First-principles data

DD-RSH-CAM run on hafnium dioxide in Pca21, Ta_Hf finished: nearest-neighbour distance dNN of Ta (neighbour: O), charge +1 = 1.91 Å, tantalum displacement from the lattice site in the +1 charge state = 0.02 Å, nearest-neighbour distance dNN of Ta (neighbour: O), charge 0 = 2.01 Å, tantalum displacement from the lattice site in the 0 charge state = 0.03 Å, nearest-neighbour distance dNN of Ta (neighbour: O), charge -1 = 2.12 Å, tantalum displacement from the lattice site in the -1 charge state = 0.05 Å